Computed values

BaMgAu2Zn2 (P-3m1, #164) was studied in DFT (PBEsol) (remark: without LO-TO splitting), where its highest zone-center phonon frequency equals 218 cm⁻¹.
TaZrMoP3 (R3, #146) was studied in hybrid DFT (HSE06), where its theoretical band gap equals 0.00 eV.